First-principles data

With hybrid DFT (HSE06), we obtain for Si on Hf's site next to Ti on Hf's site in HfO2 (Pca21) (charge +1, spin 1/2, about C1 symmetry, nucleus: Hf with 7 O at 2.00 to 2.47 Å, 2.47 Å from the atom with the most spin) (remark: a lower, rearranged state exists; the electron may be partly the host's own; the isotropic part lacks core polarization) a smallest-magnitude principal value of the ¹⁷⁷Hf hyperfine tensor of -4.98 MHz, a ¹⁷⁷Hf principal hyperfine coupling constant (middle by magnitude) of -5.14 MHz and a principal component of A(¹⁷⁷Hf) with the largest absolute value of -5.32 MHz.